DFT results

Task: estimate the r2SCAN+U result for monoclinic CeCo2CmO6 (space group No. 4).
Answer: Ce 5d orbital occupancy per atom 1.4, normalized first moment of the occupied Ce 5d projected density of states about the VBM -3.86 eV, Ce 4f orbital occupancy per atom 0.8, normalized first moment of the occupied Ce 4f projected density of states about the VBM -2.07 eV, Co 3d orbital occupancy per atom 7.0 and normalized first moment of the occupied Co 3d projected density of states about the VBM -3.77 eV

Q: What does r2SCAN+rVV10 give for trigonal RbKHg2As2 (space group No. 164)?
A: The Rb 4p orbital occupancy per atom is 6.0, the occupied Rb 4p band center relative to the Fermi level is -11.95 eV, the K 3p orbital occupancy per atom is 6.0, the occupied K 3p band center relative to the Fermi level is -14.58 eV, the Hg 5d orbital occupancy per atom is 9.9 and the occupied Hg 5d band center relative to the Fermi level is -7.55 eV.

Q: What does r2SCAN give for monoclinic K2Tl2SnO6 (space group No. 12)?
A: The K 3p orbital occupancy per atom is 6.0, the normalized first moment of the occupied K 3p projected density of states about the VBM is -12.07 eV, the Tl 6s orbital occupancy per atom is 0.8, the normalized first moment of the occupied Tl 6s projected density of states about the VBM is -4.93 eV, the Tl 6p orbital occupancy per atom is 0.7 and the normalized first moment of the occupied Tl 6p projected density of states about the VBM is -2.49 eV.

Q: What does r2SCAN+rVV10 give for monoclinic SnSiTe3 (space group No. 12)?
A: The Te 5p orbital occupancy per atom is 4.2 and the normalized first moment of the occupied Te 5p projected density of states about the VBM is -2.88 eV.

Q: What does r2SCAN+U give for orthorhombic Ni2PdNpO8 (space group No. 65)?
A: The Np 5f orbital occupancy per atom is 3.6, the occupied Np 5f band center relative to the Fermi level is -1.78 eV, the O 2p orbital occupancy per atom is 4.7 and the occupied O 2p band center relative to the Fermi level is -3.14 eV.

Task: estimate the r2SCAN result for tetragonal Sr2Pt4SnSb3 (space group No. 115).
Answer: Sb 5s orbital occupancy per atom 1.7, occupied Sb 5s band center relative to the Fermi level -10.13 eV, Sb 5p orbital occupancy per atom 3.6 and occupied Sb 5p band center relative to the Fermi level -3.95 eV

Q: What does r2SCAN give for orthorhombic Zr6CoZn5 (space group No. 71)?
A: The Zr 4d orbital occupancy per atom is 3.5, the occupied Zr 4d band center relative to the Fermi level is -1.64 eV, the Co 3d orbital occupancy per atom is 7.7, the occupied Co 3d band center relative to the Fermi level is -2.32 eV, the Zn 3d orbital occupancy per atom is 9.9 and the occupied Zn 3d band center relative to the Fermi level is -7.18 eV.

Q: What does r2SCAN+U give for monoclinic La2NiScO6 (space group No. 14)?
A: The La 5d orbital occupancy per atom is 1.1, the normalized first moment of the occupied La 5d projected density of states about the VBM is -2.67 eV, the La 4f orbital occupancy per atom is 0.2, the normalized first moment of the occupied La 4f projected density of states about the VBM is -1.78 eV, the Ni 3d orbital occupancy per atom is 8.0 and the normalized first moment of the occupied Ni 3d projected density of states about the VBM is -3.31 eV.

Task: estimate the r2SCAN result for Hf2MoCr3 (space group R-3m).
Answer: Hf 5d orbital occupancy per atom 3.0, occupied Hf 5d band center relative to the Fermi level -1.76 eV, Mo 4d orbital occupancy per atom 5.4, occupied Mo 4d band center relative to the Fermi level -2.27 eV, Cr 3d orbital occupancy per atom 5.1 and occupied Cr 3d band center relative to the Fermi level -1.76 eV

Q: What does r2SCAN give for Sc4Hf2Sn3N3 (space group C2/c)?
A: The Sn 5p orbital occupancy per atom is 2.9, the occupied Sn 5p band center relative to the Fermi level is -3.25 eV, the N 2p orbital occupancy per atom is 4.1 and the occupied N 2p band center relative to the Fermi level is -5.01 eV.

Task: estimate the r2SCAN result for tetragonal MgGa2Sn (space group No. 123).
Answer: Sn 5p orbital occupancy per atom 2.7 and occupied Sn 5p band center relative to the Fermi level -3.63 eV

Q: What does r2SCAN give for rhombohedral ScNb2Co9 (space group No. 166)?
A: The Sc 3d orbital occupancy per atom is 1.9, the occupied Sc 3d band center relative to the Fermi level is -2.46 eV, the Nb 4d orbital occupancy per atom is 4.4, the occupied Nb 4d band center relative to the Fermi level is -2.40 eV, the Co 3d orbital occupancy per atom is 7.7 and the occupied Co 3d band center relative to the Fermi level is -2.82 eV.

Task: estimate the r2SCAN result for tetragonal Sc5CuGa4 (space group No. 123).
Answer: Ga 4p orbital occupancy per atom 2.4 and occupied Ga 4p band center relative to the Fermi level -2.61 eV

Task: estimate the r2SCAN result for monoclinic Na2CrHf2S6 (space group No. 12).
Answer: Cr 3d orbital occupancy per atom 4.7, normalized first moment of the occupied Cr 3d projected density of states about the VBM -2.34 eV, Hf 5d orbital occupancy per atom 2.6, S 3p orbital occupancy per atom 4.8 and normalized first moment of the occupied S 3p projected density of states about the VBM -3.99 eV

Task: estimate the r2SCAN result for orthorhombic TlCuZrS3 (space group No. 63).
Answer: S 3p orbital occupancy per atom 4.7 and normalized first moment of the occupied S 3p projected density of states about the VBM -3.28 eV

Task: estimate the r2SCAN result for orthorhombic Cu4ZnFeGe2S8 (space group No. 38).
Answer: Ge 4s orbital occupancy per atom 1.3, normalized first moment of the occupied Ge 4s projected density of states about the VBM -10.77 eV, Ge 4p orbital occupancy per atom 2.2, S 3p orbital occupancy per atom 4.8 and normalized first moment of the occupied S 3p projected density of states about the VBM -4.26 eV

Q: What does r2SCAN+rVV10 give for orthorhombic Cs7TaP4 (space group No. 31)?
A: The Cs 5p orbital occupancy per atom is 5.9, the normalized first moment of the occupied Cs 5p projected density of states about the VBM is -9.88 eV, the Ta 5d orbital occupancy per atom is 3.8, the P 3p orbital occupancy per atom is 4.5 and the normalized first moment of the occupied P 3p projected density of states about the VBM is -1.20 eV.

Task: estimate the r2SCAN result for rhombohedral ZnAuF6 (space group No. 148).
Answer: Zn 3d orbital occupancy per atom 9.9, normalized first moment of the occupied Zn 3d projected density of states about the VBM -4.14 eV, Au 5d orbital occupancy per atom 8.3, normalized first moment of the occupied Au 5d projected density of states about the VBM -4.76 eV, F 2p orbital occupancy per atom 5.6 and normalized first moment of the occupied F 2p projected density of states about the VBM -3.56 eV

Task: estimate the r2SCAN+rVV10 result for PbMg2Cl6 (space group P-31m).
Answer: Pb 6s orbital occupancy per atom 2.0, normalized first moment of the occupied Pb 6s projected density of states about the VBM -5.77 eV, Pb 6p orbital occupancy per atom 1.2, Cl 3p orbital occupancy per atom 5.7 and normalized first moment of the occupied Cl 3p projected density of states about the VBM -1.84 eV

Q: What does r2SCAN give for monoclinic Na2WTe4O12 (space group No. 15)?
A: The W 5d orbital occupancy per atom is 3.1, the normalized first moment of the occupied W 5d projected density of states about the VBM is -4.41 eV, the Te 5s orbital occupancy per atom is 1.4, the normalized first moment of the occupied Te 5s projected density of states about the VBM is -8.08 eV, the Te 5p orbital occupancy per atom is 1.9 and the normalized first moment of the occupied Te 5p projected density of states about the VBM is -4.34 eV.

Task: estimate the r2SCAN+rVV10 result for triclinic C10H10N2O3 (space group No. 2).
Answer: N 2p orbital occupancy per atom 3.8 and normalized first moment of the occupied N 2p projected density of states about the VBM -6.04 eV

Task: estimate the r2SCAN+rVV10 result for monoclinic La6P2N (space group No. 14).
Answer: N 2p orbital occupancy per atom 3.9 and occupied N 2p band center relative to the Fermi level -3.24 eV

Task: estimate the r2SCAN+rVV10 result for monoclinic Tl3Ca2US6 (space group No. 12).
Answer: S 3p orbital occupancy per atom 4.7 and normalized first moment of the occupied S 3p projected density of states about the VBM -1.96 eV

Q: What does r2SCAN give for hexagonal Ti6GaSn2 (space group No. 189)?
A: The Ti 3d orbital occupancy per atom is 2.9, the occupied Ti 3d band center relative to the Fermi level is -1.18 eV, the Ga 4s orbital occupancy per atom is 1.2, the occupied Ga 4s band center relative to the Fermi level is -6.87 eV, the Ga 4p orbital occupancy per atom is 2.8 and the occupied Ga 4p band center relative to the Fermi level is -2.23 eV.

Q: What does r2SCAN+rVV10 give for tetragonal CsRb2Ag2Cl7 (space group No. 139)?
A: The Cl 3p orbital occupancy per atom is 5.6 and the occupied Cl 3p band center relative to the Fermi level is -2.22 eV.

Task: estimate the r2SCAN result for triclinic BaSrCeBiO6 (space group No. 2).
Answer: Ba 5p orbital occupancy per atom 5.9, normalized first moment of the occupied Ba 5p projected density of states about the VBM -11.96 eV, Ce 5d orbital occupancy per atom 1.5, normalized first moment of the occupied Ce 5d projected density of states about the VBM -3.69 eV, Ce 4f orbital occupancy per atom 1.0 and normalized first moment of the occupied Ce 4f projected density of states about the VBM -2.23 eV

Task: estimate the r2SCAN result for orthorhombic HfCoIn (space group No. 63).
Answer: Hf 5d orbital occupancy per atom 3.1, occupied Hf 5d band center relative to the Fermi level -2.36 eV, Co 3d orbital occupancy per atom 7.9, occupied Co 3d band center relative to the Fermi level -1.94 eV, In 5s orbital occupancy per atom 1.1 and occupied In 5s band center relative to the Fermi level -5.65 eV

Task: estimate the r2SCAN result for trigonal La2Ag2GeSi (space group No. 156).
Answer: Ge 4s orbital occupancy per atom 1.4, occupied Ge 4s band center relative to the Fermi level -8.62 eV, Ge 4p orbital occupancy per atom 3.3, occupied Ge 4p band center relative to the Fermi level -2.15 eV, Si 3p orbital occupancy per atom 3.3 and occupied Si 3p band center relative to the Fermi level -2.16 eV

Task: estimate the r2SCAN result for triclinic Zn2P4O12·8H2O (space group No. 2).
Answer: Zn 3d orbital occupancy per atom 10, normalized first moment of the occupied Zn 3d projected density of states about the VBM -2.97 eV, H 1s orbital occupancy per atom 0.4, normalized first moment of the occupied H 1s projected density of states about the VBM -6.48 eV, P 3p orbital occupancy per atom 1.1 and normalized first moment of the occupied P 3p projected density of states about the VBM -5.72 eV

Q: What does r2SCAN+rVV10 give for tetragonal Rb2TcBr4Cl2 (space group No. 139)?
A: The Cl 3p orbital occupancy per atom is 5.5 and the normalized first moment of the occupied Cl 3p projected density of states about the VBM is -2.17 eV.

Q: What does r2SCAN give for YNi3B2 (space group P6/mmm)?
A: The Y 4d orbital occupancy per atom is 2.2, the occupied Y 4d band center relative to the Fermi level is -3.48 eV, the Ni 3d orbital occupancy per atom is 8.7, the occupied Ni 3d band center relative to the Fermi level is -2.88 eV, the B 2p orbital occupancy per atom is 2.7 and the occupied B 2p band center relative to the Fermi level is -4.20 eV.

Task: estimate the r2SCAN result for tetragonal YFe2GeSi (space group No. 107).
Answer: Ge 4p orbital occupancy per atom 3.2, occupied Ge 4p band center relative to the Fermi level -3.36 eV, Si 3p orbital occupancy per atom 3.1 and occupied Si 3p band center relative to the Fermi level -3.48 eV